{"formula": "BiGa4In", "sg": "F-43m, no. 216", "xc": "rev-vdW-DF2", "ΔHf [eV/atom]": 0.07}
{"formula": "Ru5Ta", "sg": "P-62m, no. 189", "xc": "SG4", "remark": "doubtful: it includes the strain energy of another functional's geometry", "ΔHf [eV/atom]": -0.08}
{"formula": "Zn4SbP3I4", "sg": "Cm", "xc": "PBEsol+D3", "ΔHf [eV/atom]": -0.43}
{"formula": "Ru2ScGe2", "sg": "I4/mmm, no. 139", "xc": "DFT (r2SCAN)", "ΔHf [eV/atom]": -0.55}